Na2ZnSe2 (Ibam) was studied in r²SCAN+rVV10, where its density equals 3.87 g/cm³, its energy above competing phases equals 8 meV/atom and its cohesive energy equals 2.97 eV/atom.
Within Boltzmann equation in the hybrid HSE06, orthorhombic HfSbTe (Immm) (remark: without scattering by electrons; metallic, and in good metals electrons carry most of the heat; the lattice part leaves out scattering by electrons, so may be too high) is found to have a ratio of the best direction's lattice thermal conductivity to the worst's at 300 K by the Boltzmann equation in HSE06 of 1.62, a lattice thermal conductivity in its worst direction at 300 K by the Boltzmann equation in HSE06 of 8.68 W/(m K) and a mean lattice thermal conductivity in HSE06 at 300 K of 10.88 W/(m K).